LDA predicts that a two-dimensional crystal of beta-zirconium nitride chloride (layer count 2) has a cleavage energy of 0.16 J/m². PBEsol predicts that BaSrHfSnO6 (I-4, No. 82) has a density of 7.432 g/cm³, a mean distance to the nearest neighbour of 2.193 Å, a lattice constant a of 5.781 Å, a lattice constant c of 8.265 Å, a mean distance from Sr to its 8 nearest neighbours of 2.772 Å and a mean distance from Ba to its 8 nearest neighbours of 2.830 Å. PBE gives a Sb_Zn center (site 2 of 6) in Zn6S5Te (P3m1, No. 156) (on 1 of 18 sublattice sites) a net spin moment of the cell of 1 μB and a largest spin moment on one atom of 0.279 μB. WC predicts that RhCo (P-6m2) has a density of states within about 0.2 eV of the Fermi level of 1.186 states/eV per atom, a mean Fermi velocity of 3.409 10⁵ m/s, a spin polarisation near the Fermi level of -13.63 % and a largest spin moment on one atom of 1.935 μB.